ordered Mg0.5Hg0.5O (C2/c), (001)-oriented surface, 10.7 Å film by r²SCAN -> IP 6.02 eV
tetragonal H4NBr, 2D slab, 2 layers by LDA -> IP 7.32 eV
MgZn2SSe2 (P3m1), (11-20) surface, 8.0 Å film by HSEsol -> IP 6.60 eV
Bi4Sb2Se4Te5 (Cm), sheet, 2 layers by TASK (remark: doubtful) -> IP 5.14 eV
FeAsSe (P21/c), (010) surface, 8.7 Å film by HISS -> IP 4.84 eV
ZrSSe (Pmn21), 2D slab, 5 layers by HSE06+D3 (remark: doubtful: the cell may not be fully relaxed) -> IP 6.39 eV
La2LuScO6 (P-6m2), (11-20)-oriented surface, 7.5 Å film by r2SCAN+D3(BJ)-ATM -> IP 4.70 eV
Sr2AsI (R-3m), (11-20) surface, 13.7 Å film by HISS -> IP 3.96 eV
MgTi3O6 (R-3), (11-20)-oriented surface, 7.7 Å film by r²SCAN -> IP 4.10 eV
Pb4GeSe5 (I4), (100)-oriented surface, 9.5 Å film by r²SCAN -> IP 4.81 eV
ordered GeSe0.5Te0.5 (Pmc21), 2D slab, 2 layers by r2SCAN+rVV10 (remark: doubtful) -> IP 4.28 eV
ordered Hg0.5Zn0.5Se0.5Te0.5 (Pmn21), (100)-oriented surface, 6.4 Å film by r²SCAN -> IP 5.49 eV
In2TeSe (P63mc), sheet, 1 layer by vdW-DF2 (remark: doubtful) -> IP 6.20 eV
PbCdOCl2 (P21/c), (010) surface, 12.1 Å film by r²SCAN -> IP 7.21 eV
K2SnBr4 (C2/m), (100)-oriented surface, 18.6 Å film by HSE06 -> IP 5.56 eV
AgGaOS (P21/c), (001) surface, 11.6 Å film by vdW-DF2 -> IP 6.26 eV
FrAuI2Cl (I4/mmm), (100)-oriented surface, 16.2 Å film by HISS -> IP 6.80 eV
theta-Al2O3 (C2/m), (100)-oriented surface, 22.9 Å film by PBEsol -> IP 6.81 eV
YPdAs (P63mc), (11-20)-oriented surface, 8.6 Å film by PBEsol -> IP 3.95 eV
hashemite (BaCrO4), (100)-oriented surface, 13.5 Å film by r2SCAN+rVV10+SOC -> IP 5.93 eV
Hf2PtS3Se3, neutral S vacancy (site 2 of 3) in a sheet, 27-atom cell by optB86b-vdW -> IP 5.78 eV
Cs2SnCl2At2 (I4/mmm), (100)-oriented surface, 5.6 Å film by r²SCAN -> IP 5.17 eV
Cs2CaClI3 (Immm), (010)-oriented surface, 12.1 Å film by vdW-DF-C09 -> IP 5.28 eV
SrCu2SiS4 (I-42m), (100)-oriented surface, 9.2 Å film by HSE03 -> IP 5.59 eV
ordered Rb0.5K0.5CdAs (P-3m1), (11-20)-oriented surface, 9.0 Å film by HSE06 -> IP 4.11 eV
rock salt SrPo, (110)-oriented surface, 11.9 Å film by HSEsol -> IP 4.33 eV
Bi2Ge2O7 (C2/m), (110)-oriented surface, 5.7 Å film by r2SCAN+D3(BJ) -> IP 6.74 eV
KLaSSe (R3m), (11-20)-oriented surface, 8.6 Å film by PBEsol -> IP 4.46 eV
La2FeAlO6 (I4/m), (100) surface, 8.1 Å film by HSE06 (remark: not the ground state) -> IP 6.44 eV
ScAgSnS3 (Cmcm), (010)-oriented surface, 13.7 Å film by r²SCAN -> IP 5.30 eV
Na4UO5 (I4/m), (001)-oriented surface, 9.2 Å film by TASK -> IP 3.82 eV
Ba2SiO4 (P21/m), (010) surface, 5.7 Å film by r²SCAN -> IP 4.51 eV